- C23H13NO2 [P2_1/m]: r2SCAN+rVV10 me* (DOS) 13 m_0, Nc at 300 K 1.1e+21 per cm³, CB1–CB2 separation 0.00 eV, hole effective mass mp* 12 m_0, hole DOS effective mass 8.7 m_0, valence band effective density of states Nv at 300 K 6.4e+20 per cm³
- Rb2NaTlP2 [Ibam]: r2SCAN+rVV10 me* (DOS) 0.24 m_0, Nc at 300 K 3e+18 per cm³, CB1–CB2 separation 0.07 eV, hole effective mass mp* 0.96 m_0, hole DOS effective mass 1.3 m_0, valence band effective density of states Nv at 300 K 3.8e+19 per cm³
- CrO3Si [C2/c]: r2SCAN+U me* (DOS) 3.1 m_0, Nc at 300 K 1.4e+20 per cm³, gap to the next-higher conduction band in the same spin channel 0.75 eV, hole effective mass mp* 7.3 m_0, hole DOS effective mass 9.5 m_0, valence band effective density of states Nv at 300 K 7.3e+20 per cm³
- P2S8Ti [P-4n2]: r2SCAN+rVV10 me* (DOS) 3.9 m_0, Nc at 300 K 2e+20 per cm³, CB1–CB2 separation 0.00 eV, hole effective mass mp* 2.6 m_0, hole DOS effective mass 7.4 m_0, valence band effective density of states Nv at 300 K 5.1e+20 per cm³